Sr3Cu8Sn4 (P63mc) / r2SCAN meta-GGA / elastic constant (C11): 119 GPa / elastic constant (C12): 46.4 GPa / elastic constant (C13): 44.0 GPa / elastic constant (C33): 108 GPa / elastic constant (C44): 33.8 GPa